First-principles data

[DFT-HSE06] HfTiP (P6̄2m, no. 189): heat of formation = -1.21 eV per atom